With r2SCAN, we obtain for γ-pentatantalum trisilicide a ΔE$_{f}$ of -0.55 eV/atom. In the lab, Ta5Si3 (I4/mcm) shows a formation enthalpy of -76 kcal/mol (298 K).
With HSE06, we obtain for Cs2O (space group Pnma) a calculated band gap E$_{g}$ of 1.98 eV. Experimentally, Cs2O (R-3m) has a band gap of 2.1 eV (n-type, approximate).